Computed values

With PBEsol on HSE06 bands, we obtain for holes in Si2ON2 (Cmc21) a drift mobility at 300 K (a) of 11 cm²/(V s), a drift mobility at 300 K (b) of 15 cm²/(V s) and a drift mobility at 300 K (c) of 5.9 cm²/(V s).